ZrSi₃C₂Ge₂ [#25] by DFT (r2SCAN) → mean density of states in a window of roughly ±0.2 eV centred on EF 0.332 states/eV per atom
Ta2Si [I4/mcm] by DFT-PBEsol → mean density of states in a window of roughly ±0.2 eV centred on EF 0.550 states/eV per atom, isotropically averaged Drude plasma energy 3.373 eV, intraband plasma energy for polarisation parallel to the basal plane 3.105 eV, ħω_p,c 3.854 eV, orientation-averaged ρλ product 18.20 10⁻¹⁶ Ω m², basal-plane resistivity scaling figure of merit (ρ0λ) 19.46 10⁻¹⁶ Ω m²